{"compound": "Pb4Sb6S13", "space_group": "P1", "system": "at 1.5 GPa", "method": "DFT-HSE06", "theoretical direct gap Eg,dir [eV]": 1.469}
{"compound": "ordered Na0.8Li0.2I", "space_group": "R-3m", "system": "+2% isotropic strain within the (11-20) plane", "method": "DFT-HSE06", "theoretical direct gap Eg,dir [eV]": 4.559, "strain-induced change in total energy [meV/atom]": 2.314, "mean biaxial stress (tension positive) [GPa]": 0.561}
{"compound": "SrGeBr6", "space_group": "Fm-3m", "method": "DD-RSH-CAM", "theoretical direct gap Eg,dir [eV]": 2.866}
{"compound": "Ag3Hg2In3Se8", "space_group": "P-4", "method": "DFT-HSE06", "theoretical direct gap Eg,dir [eV]": 0.631}
{"compound": "C4H7I2NSe2", "space_group": "Cc", "system": "with the lattice vectors of C4H7I2NS2", "method": "DFT-HSE06", "theoretical direct gap Eg,dir [eV]": 3.202, "mh* (harmonic average over directions) [m₀]": 4.085}
{"compound": "C3H12TlN", "space_group": "R3m", "system": "at 3 GPa", "method": "DD-RSH-CAM", "theoretical direct gap Eg,dir [eV]": 7.577}
{"compound": "ordered Mg0.25Hg0.75S", "space_group": "R3m", "system": "with the lattice vectors of MgCd3S4", "method": "GW (G0W0@r2SCAN)", "theoretical direct gap Eg,dir [eV]": 0.799}
{"compound": "InAl4N2P3", "space_group": "R3m", "method": "HLE17", "theoretical direct gap Eg,dir [eV]": 0.380}